Simulation summary

crystal; space group; system; method; remark; result
Ir2Ni4GaSi; P-4m2; Si-site As, 1 in 4; PBEsol; -; "density of electronic states g(E) within roughly 0.4 eV on either side of the Fermi level 1.037 states/eV per atom; spin polarization near the Fermi level -17.73 %; net spin magnetisation per cell 5.32 μB; max. atomic spin moment ms 0.435 μB"
WNiAl; Cmmm; -; PBEsol; -; compression modulus 218 GPa
CdSn2I6; C2/m; -; HSE06+D3; -; theoretical Eg 2.4 eV
MnAl5; P-62m; neutral Mn vacancy, 36-atom cell; r2SCAN; doubtful; "mean outward relaxation of the nearest neighbours around the defect 0.035 Å; maximum host-atom displacement 0.042 Å"